{"formula": "SrCaPb", "sg": "Pnma", "xc": "r²SCAN", "ΔEf [eV/atom]": -0.76}
{"formula": "HgGa4As4Se", "sg": "Imm2, orthorhombic", "xc": "r²SCAN+rVV10", "bulk modulus B [GPa]": 69}